Task: estimate the harmonic transition-state theory on optB88-vdW//rev-vdW-DF2 result for the step in which adsorbed N2H4 and adsorbed O react to give adsorbed NH2NH and adsorbed OH on Ru(10-15) (remark: the same calculation in rev-vdW-DF2 missed its lab check on barriers; the barrier may be too low, as DFT didn't follow the whole path).
Answer: log10 of the forward rate coefficient in s⁻¹ per surface site at 200 °C, for unit coverages of the reactants 6.5, log10 of the forward rate coefficient in s⁻¹ per surface site at 300 °C, for unit coverages of the reactants 7.5, log10 of the forward rate coefficient in s⁻¹ per surface site at 400 °C, for unit coverages of the reactants 8.2 and base-10 logarithm of the per-site reverse rate constant in s⁻¹ at 300 °C and unit coverages 6.3

Q: What does harmonic transition-state theory on r2SCAN+rVV10//rev-vdW-DF2 give for the reaction cyclo[CH(SiI3)CHCHCHCH]* → (Cp)* + SiI3* on Ni-terminated δ-Ni2Si(100) (axes b < a < c) (remark: the same calculation in rev-vdW-DF2 missed its lab check on barriers)?
A: The log10(k_f/s⁻¹) at 200 °C is 6.0, the log10(k_f/s⁻¹) at 300 °C is 7.3, the log10(k_f/s⁻¹) at 400 °C is 8.3, the base-10 logarithm of the per-site reverse rate constant in s⁻¹ at 300 °C and unit coverages is -7.5 and the log10 of the probability of reaction per surface impingement from the gas at 300 °C is 0.0.

Task: estimate the harmonic transition-state theory on RPBE//rev-vdW-DF2 result for the reaction TaNF* → TaN* + F* on N-terminated ε-TaN(10-11).
Answer: log10(k_f/s⁻¹) at 200 °C 1.9, log10(k_f/s⁻¹) at 300 °C 3.8, log10(k_f/s⁻¹) at 400 °C 5.1 and base-10 logarithm of the per-site reverse rate constant in s⁻¹ at 300 °C and unit coverages 6.6

Q: What does harmonic transition-state theory on rev-vdW-DF2 give for the surface reaction TiBr2_ads + H_ads → TiBr_ads + HBr_ads on Si-terminated C54-TiSi2(111) (remark: this method missed its lab check on barriers)?
A: The log10 of the forward rate coefficient in s⁻¹ per surface site at 200 °C, for unit coverages of the reactants is -1.9, the log10 of the forward rate coefficient in s⁻¹ per surface site at 300 °C, for unit coverages of the reactants is 0.7, the log10 of the forward rate coefficient in s⁻¹ per surface site at 400 °C, for unit coverages of the reactants is 2.6 and the base-10 logarithm of the per-site reverse rate constant in s⁻¹ at 300 °C and unit coverages is 11.6.

Task: estimate the harmonic transition-state theory on rev-vdW-DF2 result for the reaction Ir(EtCp)(chd)* → Ir(chd)* + (EtCp)* on Ir(111) (chd: 1,3-cyclohexadiene) (remark: this method missed its lab check on barriers; DFT didn't follow the whole path; the saddle is mainly another motion than the bond's breaking).
Answer: log10(k_f/s⁻¹) at 200 °C 9.3, log10(k_f/s⁻¹) at 300 °C 9.9, log10(k_f/s⁻¹) at 400 °C 10.4, base-10 logarithm of the per-site reverse rate constant in s⁻¹ at 300 °C and unit coverages -15.7 and log10 of the probability of reaction per surface impingement from the gas at 300 °C 0.0

Q: What does harmonic transition-state theory on optB88-vdW//rev-vdW-DF2 give for the reaction chain-C6* → CCCCC* + C* on Ni/Si-terminated NiSi(111) (chain-C6: a chain of bare carbon atoms) (remark: the same calculation in rev-vdW-DF2 missed its lab check on barriers; the surface itself rearranges)?
A: The log10(k_f/s⁻¹) at 200 °C is -3.7, the log10(k_f/s⁻¹) at 300 °C is -0.4, the log10(k_f/s⁻¹) at 400 °C is 1.8 and the base-10 logarithm of the per-site reverse rate constant in s⁻¹ at 300 °C and unit coverages is 0.2.

Q: What does harmonic transition-state theory on rev-vdW-DF2 give for the reaction Mo(acac)2* + O* → Mo(CH3C(O)CHC(CH2)O)(acac)* + OH* on Mo(321) (acac: acetylacetonate) (remark: this method missed its lab check on barriers)?
A: The log10 of the forward rate coefficient in s⁻¹ per surface site at 200 °C, for unit coverages of the reactants is 3.2, the log10 of the forward rate coefficient in s⁻¹ per surface site at 300 °C, for unit coverages of the reactants is 4.8, the log10 of the forward rate coefficient in s⁻¹ per surface site at 400 °C, for unit coverages of the reactants is 6.0 and the base-10 logarithm of the per-site reverse rate constant in s⁻¹ at 300 °C and unit coverages is 4.3.

Task: estimate the harmonic transition-state theory on RPBE//rev-vdW-DF2 result for the fragmentation of a C6 chain adsorbed on Al-terminated Al3Ti(110) into surface-bound CCCCC and adsorbed atomic carbon (chain-C6: a chain of bare carbon atoms) (remark: the barrier may be too low, as DFT didn't follow the whole path).
Answer: log10(k_f/s⁻¹) at 200 °C -1.1, log10(k_f/s⁻¹) at 300 °C 1.3, log10(k_f/s⁻¹) at 400 °C 3.1 and base-10 logarithm of the per-site reverse rate constant in s⁻¹ at 300 °C and unit coverages 5.8

Task: estimate the harmonic transition-state theory on RPBE//rev-vdW-DF2 result for Rh–O bond cleavage in adsorbed RhO on Rh(111), leaving Rh* and O*.
Answer: log10(k_f/s⁻¹) at 200 °C 11.6, log10(k_f/s⁻¹) at 300 °C 11.8, log10(k_f/s⁻¹) at 400 °C 12.0 and base-10 logarithm of the per-site reverse rate constant in s⁻¹ at 300 °C and unit coverages 9.4

Q: What does harmonic transition-state theory on r2SCAN+rVV10//rev-vdW-DF2 give for the dissociation of NH3* into NH2* and H* on Si-terminated hexagonal MoSi2(10-11) (remark: the same calculation in rev-vdW-DF2 missed its lab check on barriers)?
A: The log10(k_f/s⁻¹) at 200 °C is 4.7, the log10(k_f/s⁻¹) at 300 °C is 6.1, the log10(k_f/s⁻¹) at 400 °C is 7.1, the base-10 logarithm of the per-site reverse rate constant in s⁻¹ at 300 °C and unit coverages is -1.8 and the log10 of the probability of reaction per surface impingement from the gas at 300 °C is -1.1.

Q: What does harmonic transition-state theory on rev-vdW-DF2 give for cyclo[C(CH2CH3)(SiCl3)CHCHCHCH](ads) → cyclo[C(CH2CH3)(SiCl2)CHCHCHCH](ads) + Cl(ads) on the mixed Ru/Si-terminated (110) surface of CsCl-structured RuSi (remark: this method missed its lab check on barriers)?
A: The log10(k_f/s⁻¹) at 200 °C is 5.7, the log10(k_f/s⁻¹) at 300 °C is 6.7, the log10(k_f/s⁻¹) at 400 °C is 7.4, the base-10 logarithm of the per-site reverse rate constant in s⁻¹ at 300 °C and unit coverages is -3.1 and the log10 of the probability of reaction per surface impingement from the gas at 300 °C is -4.2.

Task: estimate the harmonic transition-state theory on r2SCAN+rVV10//rev-vdW-DF2 result for CH3N(C)CH2C* dissociation into CH3NC* and CH2C* on the Al/Co-terminated CoAl(110) surface (remark: the same calculation in rev-vdW-DF2 missed its lab check on barriers; the energy of spin polarization is rev-vdW-DF2's; the slab's lower magnetic state isn't used).
Answer: log10(k_f/s⁻¹) at 200 °C 2.8, log10(k_f/s⁻¹) at 300 °C 4.9, log10(k_f/s⁻¹) at 400 °C 6.3 and base-10 logarithm of the per-site reverse rate constant in s⁻¹ at 300 °C and unit coverages 0.1

Q: What does harmonic transition-state theory on r2SCAN+rVV10//rev-vdW-DF2 give for the dissociation of adsorbed CHNH2 into adsorbed NH2 and CH on the Si-terminated TaSi2(10-12) surface (remark: the same calculation in rev-vdW-DF2 missed its lab check on barriers; the surface itself rearranges)?
A: The log10(k_f/s⁻¹) at 200 °C is 3.8, the log10(k_f/s⁻¹) at 300 °C is 5.4 and the log10(k_f/s⁻¹) at 400 °C is 6.6.

Task: estimate the harmonic transition-state theory on rev-vdW-DF2 result for the reaction HCl* → Cl* + H* on Al/Ni-terminated NiAl(110) precovered with 8.5 Cl per nm² (supercell area of 0.94 nm²) (remark: this method missed its lab check on clean surfaces' barriers; the barrier may be too high, as the path starts above the reactants' lowest state).
Answer: log10(k_f/s⁻¹) at 200 °C 0.6, log10(k_f/s⁻¹) at 300 °C 2.4, log10(k_f/s⁻¹) at 400 °C 3.7, base-10 logarithm of the per-site reverse rate constant in s⁻¹ at 300 °C and unit coverages 6.6 and log10(s_r) at 300 °C, with s_r the reactive sticking coefficient without blocking by the layer -10.3

Task: estimate the harmonic transition-state theory on optB88-vdW//rev-vdW-DF2 result for the reaction CH2C(C)C(CH2)CH2* → CH2CCH2* + CH2CC* on Al-terminated RuAl(100) (remark: the same calculation in rev-vdW-DF2 missed its lab check on barriers).
Answer: log10(k_f/s⁻¹) at 200 °C 0.8, log10(k_f/s⁻¹) at 300 °C 3.0, log10(k_f/s⁻¹) at 400 °C 4.6 and base-10 logarithm of the per-site reverse rate constant in s⁻¹ at 300 °C and unit coverages 4.7

Q: What does harmonic transition-state theory on r2SCAN+rVV10//rev-vdW-DF2 give for the reaction cyclo[CH2CH2CH2CHCH]* → cyclo[CH2CH2CHCHCH]* + H* on Cu(111) (remark: the same calculation in rev-vdW-DF2 missed its lab check on barriers)?
A: The log10(k_f/s⁻¹) at 200 °C is 3.0, the log10(k_f/s⁻¹) at 300 °C is 4.8, the log10(k_f/s⁻¹) at 400 °C is 6.0, the base-10 logarithm of the per-site reverse rate constant in s⁻¹ at 300 °C and unit coverages is 8.2 and the log10 of the probability of reaction per surface impingement from the gas at 300 °C is -4.8.